First-principles data

Compound & System & Theory & Remark & Isotropic ⁴³Ca hyperfine coupling a [MHz] & Anisotropic ⁴³Ca hyperfine constant b (A∥ = a + 2b) [MHz] \\
\hline
monoclinic HfO$_{2}$ & $\mathrm{Ca_{Hf}}$–$\mathrm{F_{O}}$ pair, charge 0, spin 1/2, on the O site with 3 Hf at a mean 2.08 Å, about C1 symmetry, nucleus: Ca with 1 F at 2.23 Å and 6 O at 2.25 to 2.38 Å, part of the defect, 2.35 Å from the atom with the most spin & DD-PBE0 on HSE06 geometries & this charge is never the stable one; the isotropic part lacks core polarization & -10.6 & -2.57 \\
corundum (Al$_{2}$O$_{3}$) & $\mathrm{Ca_{Al}}$–$\mathrm{Ca_{Al}}$ pair, charge -1, spin 1/2, about C1 symmetry, nucleus: Ca with 6 O at 2.08 to 2.34 Å, part of the defect, 2.12 Å from the atom with the most spin & r²SCAN on HSE06 geometries & the isotropic part lacks core polarization & -10.8 & -4.37 \\
GaN & $\mathrm{Ca_{Ga}}$–$\mathrm{Mg_{Ga}}$ pair, charge -1, spin 1/2, about Cs symmetry, nucleus: Ca with 4 N at 2.21 to 2.26 Å, part of the defect, 2.23 Å from the atom with the most spin & HSE & the isotropic part lacks core polarization & -22.6 & -7.38 \\
beta-Ga$_{2}$O$_{3}$ & $\mathrm{Be_{Ga}}$–$\mathrm{Ca_{Ga}}$ pair, charge -1, spin 1/2, on the Ga site with 4 O at a mean 1.84 Å and the Ga site with 6 O at a mean 2.00 Å, about C1 symmetry, nucleus: Ca with 6 O at 2.15 to 2.35 Å, part of the defect, 2.33 Å from the atom with the most spin & r²SCAN on HSE06 geometries & the isotropic part lacks core polarization & 2.31 & -0.38 \\